Calculated properties

Compound  Symmetry  Functional  Shortest Li–Br distance [angstrom]  Shortest Gd–Br distance [angstrom]  Shortest Fr–Br distance [angstrom]
cubic GdLiFr2Br6  Fm-3m  r2SCAN+rVV10  2.73  2.80  3.91